We ran DFT (LDA) on Sn3Mn4Ba4Ge (I4mm, no. 107) (remark: not the ground state) and found that its net moment is 1.18 μB per atom.

We ran MACE-MPA-0 (machine-learned potential) on GaAlSrB2O7 (R3, no. 146) (+3% (0001) biaxial strain) (remark: without LO-TO splitting) and found that its top optical phonon is 1189 cm⁻¹.

When Cs2PoBrCl5 (I4mm, no. 107) (under biaxial strain of +3% in the (100) plane, other dimensions fixed) is calculated with DFT (r2SCAN), the mean distance to the nearest neighbour is 2.901 Å, the shortest distance from Cl to its first shell of neighbours is 2.617 Å and the longest distance from Cl to its first shell of neighbours is 2.621 Å.

We ran DFT (r2SCAN) on InCu2LaO4 (P-3m1, no. 164) (under biaxial strain of +3% in the (0001) plane, other dimensions fixed) and found that its lowest optical phonon at the zone centre (negative if imaginary) is 35.86 cm⁻¹.